DFT results

Within harmonic transition-state theory on r2SCAN+rVV10//rev-vdW-DF2, cyclo[CCH<sub>2</sub>CHCHCCHCHCH]* + O* → cyclo[CCHCHCHCCHCHCH]* + OH* on Rh(100) (remark: the same calculation in rev-vdW-DF2 missed its lab check on barriers) is found to have a lg(k<sub>f</sub>/s⁻¹) at 200 °C, site-normalised, unit coverages of 2.5, a lg(k<sub>f</sub>/s⁻¹) at 300 °C, site-normalised, unit coverages of 4.3, a lg(k<sub>f</sub>/s⁻¹) at 400 °C, site-normalised, unit coverages of 5.7 and a log10 of the backward rate constant in site⁻¹ s⁻¹ at 300 °C and unit coverages of 2.9.